First-principles data

Crystal, Symmetry, Case, Method, Remark, Result
monoclinic HfO2, P21/c, "Mn on Hf's site, charge -1, spin 2, about C1 symmetry, nucleus: Hf with 7 O at 2.04 to 2.25 Å, 3.1 Å from the atom with the most spin", r2SCAN on HSE06 geometries, -, net unpaired spin inside the atomic Voronoi polyhedron 0.004 electrons
perovskite polymorph of BaTiO₃, -, "(110) film at +2% biaxial strain, space group Cm, pseudocubic axes a ≤ b, single domain at 0 K and fixed strain", r2SCAN+rVV10 with PBEsol's Born charges and ε∞, "this method missed its lab check; the cell is polar, so this may be a frozen ferroelectric's response", mean zero-frequency dielectric permittivity ε(0) 34.7; static relative permittivity along the film normal 41.4; a-axis static dielectric constant 37.3; static εr along b 37.5; static relative permittivity along the c axis 29.2
fluorinated α-Al₂O₃ (0001) surface with an F coverage of 15.3 nm⁻², -, "ligand transfer F* + NbCl5 → Cl* + NbFCl4, which hands Cl to a top Al atom (originally bonded to 3 O and 3 F), 1.37 nm² slab cell", r2SCAN+rVV10, the saddle covers only part of the step, Bader charge of the reacting F at the TS -0.89 e; Bader charge of the reacting Nb at the TS 2.42 e; Bader charge of the reacting Cl at the TS -0.73 e
wurtzite GaN with Zn on 8.33% of the cation sites and Ti on 8.33% of the cation sites, -, "(0001) film at -2% biaxial strain, one quasi-random Ga40Zn4Ti4N48 cell, single domain", DFT (r2SCAN), not checked against measurements, C11 365 GPa; C12 162 GPa; C13 112 GPa; C33 396 GPa; C44 83 GPa